Computed values

r²SCAN run on Ca2AlTaO6 (P4/mmm) finished: mean electron effective mass = 0.42 m_e
PBEsol run on ordered Hf₀.₅Zr₀.₅Se₂, ultrathin sheet, +2.4% uniaxial strain in its plane, at right angles to a shortest lattice vector (remark: doubtful) finished: mean electron effective mass = 0.30 m_e
LDA run on ScInC₃N₆ (R3c, no. 161) finished: mean electron effective mass = 1.01 m_e
mBJ run on BaSrZr₂O₆ (Amm2, no. 38) finished: mean electron effective mass = 0.64 m_e
PBE run on KNaH₂Te₂ (Pm, no. 6), +3.6% uniaxial strain along [010] finished: mean electron effective mass = 0.32 m_e
PBE run on ScPb₂TaO₆ (Pmm2, no. 25), -1% uniaxial strain along [001] finished: mean electron effective mass = 0.34 m_e
PBEsol run on SnCdO₂ (P4mm, no. 99), on the lattice of SnZnO2 finished: mean electron effective mass = 0.33 m_e
TPSS run on In3Al2Sb5 (C2) finished: mean electron effective mass = 0.04 m_e